First-principles data

| Formula | Symmetry | Method | Remark | Energy of mixing from RbClF and KClF in the I4/mmm structure [meV/atom] |
|---|---|---|---|---|
| K3RbCl4F4 | Amm2 | WC | doubtful: it includes the strain energy of another functional's geometry | 3.953 |